DFT results

r2SCAN on HSE06 geometries predicts that Sc on Hf's site next to Zr on Hf's site in monoclinic HfO2 in P21/c (charge +1, spin 1, about C1 symmetry, nucleus: O with 1 Zr at 2.04 Å, 1 Hf at 2.07 Å and 1 Sc at 2.16 Å, 2.56 Å from the atom with the most spin) (remark: in a test radical the isotropic part was over 25% off the all-electron value) has a ¹⁷O isotropic hyperfine coupling constant of -10.2 MHz and an axial component of the ¹⁷O hyperfine tensor, (A∥ − A_iso)/2 of -9.85 MHz.